Calculated properties

crystal; space group; system; method; remark; result; measured
Al2Ta5TiC4; P-3m1; neutral C-site vacancy (V_C) (next to 3 Ta and 3 Ti), 48-atom cell, chemical potentials of the pure elements; DFT-PBEsol; doubtful; formation energy 2.0 eV; -
ThAsS; P4/nmm; (100) surface plane, 7.9 Å thick film; TM; -; electron affinity 4.0 eV; -
Ca2Ta2O7; C2/m; (110) surface, 5.4 Å film; DFT-HSE06; -; ionization potential 7.8 eV; -
PbMgSe2; R3m; (11-20) surface plane, 6.0 Å thick film; DFT-HSE06; -; ionization potential 5.4 eV; -
GaCo6Fe5; Immm; (001) surface plane, 6.0 Å thick film; DFT-PBEsol; -; net magnetic moment 1.9 μB per atom; -
Fe6BSi2; P31m; -; DFT-HSE06; -; "density of states within about 0.4 eV of the Fermi level 0.271 states/eV per atom; spin polarisation near the Fermi level -46.42 %; largest spin moment on one atom 2.687 μB"; -
Al11FeLa; P-1; neutral Al-site vacancy (V_Al) (next to 12 Al, 1 Fe and 1 La), 26-atom cell, chemical potentials of the pure elements; DFT-PBEsol; -; formation energy 1.1 eV; -
NaH3ZnO3; P4_2bc; -; DFT-HSE06; -; "lattice constant a 10.79 Å; lattice constant c 5.409 Å; density 2.940 g/cm³; mean distance to the nearest neighbour 1.266 Å; shortest distance between two atoms 0.966 Å"; a = 10.839, c = 5.308 Å (190 K)
1T-HfTe2; P-3m1; K atom occupying a Hf lattice site (K_Hf), sublattice concentration 1/9; r2SCAN+rVV10; -; density of states within about 0.4 eV of the Fermi level 0.343 states/eV per atom; -
Mo2S2TeSe; Imm2; -; DFT-HSE06; -; theoretical band gap 0.0 eV; -
ThBaSb2; R-3m; -; DFT-r2SCAN; -; "lattice constant a 4.693 Å; lattice constant c 23.96 Å; density 6.682 g/cm³; mean distance to the nearest neighbour 3.294 Å; shortest distance between two atoms 3.216 Å"; -
WIrRh; P21/m; (010) surface, 4.3 Å film; mBEEF; -; density of states within about 0.2 eV of the Fermi level 1.008 states/eV per atom; -